- amorphous InGaZnO4 of low density (5.53 g/cm³), O atom (neighbours Ga at 1.82 Å (which has 4 O), Zn at 1.96 Å (4 O), In at 2.05 Å (5 O); 3.49 Å from the defect) at an O vacancy holding one H (charge +1; as H on metal; the missing O was bonded to 1 Ga and 2 Zn; nearest metals Ga at 1.7 Å, Zn at 1.8 Å, Zn at 2.4 Å, Zn at 3.3 Å and Zn at 3.4 Å): LAK on r2SCAN geometries (remark: such values missed their lab check; a learned potential made the glass; the sign means little, as η is near 1) ¹⁷O quadrupole coupling constant (C_Q) 3.54 MHz, η$_Q$ 0.87
- the aqueous cleavage of the Al-O bond of AlF2(H2O)-OAl(OH)2(H2O) (a cluster model of Al2O3) by HF2⁻, 3 further explicit waters, etchant at 1 mol/L, a path on which the metal first binds the new group: ωB97M-V/C-PCM//B3LYP-D4 (remark: this method missed its lab check; the change with temperature is unreliable; the metal has fewer neighbors than in many solids, so may react far more easily than its film; the metal may hold too few waters; ωB97M-V's barriers on metals are below measured ones; forms with a further bridge, which can be much lower, were left out) log10 of the per-bond transition state theory rate in s⁻¹ at 80 °C in 1 M etchant 9.0
- a free-standing (011) film of 8 cation layers cut from polar orthorhombic (Pca21) Hf0.5Zr0.5O2, polar axis c, Hf and Zr in alternate planes, at -3% biaxial strain, bare, faces named by its polarization as cut: r2SCAN+rVV10 (remark: not checked against measurements; the film left that phase as it relaxed, and what it became depends on the search) excess normal force per unit width per face along the 5.09 Å cell edge (positive in tension) -3.01 N/m, surface excess stress per side of the slab, at right angles to the 5.09 Å cell axis (negative if compressive) 11.43 N/m, per-face excess shear stress magnitude along the 5.09 Å cell vector 0.28 N/m
- ZrO$_2$($\bar{1}$11) (monoclinic, clean surface), surface Zr atom (bonded to H and 6 O; 0.8 Å below the adsorbate-free surface's top heavy atom) beside reacted SiH4 (split into SiH3 (on O) and H (on Zr)), coverage 0.75 × 10¹⁴ cm⁻²: r2SCAN+rVV10 (remark: other products may be lower) interatomic distance between bonded Zr and H atoms 1.89 Å, shortest Zr-O bond distance 2.09 Å, longest Zr–O bond length 2.35 Å
- wurtzite ZnO with Ca on 8.33% of the cation sites, stress-free, one quasi-random Zn44Ca4O48 cell: PBEsol (remark: not checked against measurements) unit-cell dimension a 3.272 Å, lattice constant c 5.229 Å
- rutile GeO2 [P42/mnm], vacancy of Ge, charge -2, spin 1, about Ci symmetry, nucleus: O with 3 Ge at 1.86 to 1.93 Å, 2.55 Å from the atom with the most spin, mean of 2 alike: HSE06 isotropic part of the ¹⁷O hyperfine tensor -2.59 MHz, ¹⁷O dipolar hyperfine coupling T (A∥ = a$_{iso}$ + 2T) -2.23 MHz, eQV_zz/h at the ¹⁷O nucleus 7.60 MHz, quadrupolar asymmetry parameter η$_Q$ 0.09, Voronoi spin population of the atom 0.022 electrons, s contribution to the site's PAW-sphere spin magnetisation 0.001 electrons
- gaseous TiH2⁻, quartet, anion of: titanium dihydride: B2GP-PLYP-D3(BJ)//ωB97X-D3(BJ) (remark: the doublet is spin-contaminated, so the true gap may differ much; a ground state's spin is unsure) electronic spin-state splitting E$_{doublet}$ − E$_{quartet}$ 0.07 eV
- ScF3(100) at its fivefold site, reaction ScBr* + F* + HBr(g) → ScBr2* + HF(g) at a top Sc atom (originally bonded to 5 F), 1.62 nm² cell: r2SCAN+rVV10 (remark: not checked against measurements; a state may be metastable) reaction energy for uptake of the ligand 0.02 eV